Calculated properties

BaTiSe3 (barium titanium selenide) [C2221] by r²SCAN -> crystallographic density Dx 5.31 g/cm3, energy above the lowest-energy combination of other phases 12 meV per atom, cohesion energy 4.62 eV per atom, electronic density of states at the Fermi level N(EF) 0.05 per eV per atom
TiPdSi [P-62m] by r²SCAN -> crystallographic density Dx 6.84 g/cm3, energy above the lowest-energy combination of other phases 37 meV per atom, cohesion energy 5.32 eV per atom, electronic density of states at the Fermi level N(EF) 0.48 per eV per atom
NbSeS [P63mc] by optB86b-vdW -> crystallographic density Dx 5.57 g/cm3, electronic density of states at the Fermi level N(EF) 0.96 per eV per atom
MnLiCl3 [R3c] by r2SCAN+U -> crystallographic density Dx 2.73 g/cm3, energy above the lowest-energy combination of other phases 16 meV per atom